Simulation summary

formula	space group	method	hole effective mass mh* harmonically averaged over directions [m_e]
CaB4O7	Cmcm, #63	DFT (r2SCAN)	2.796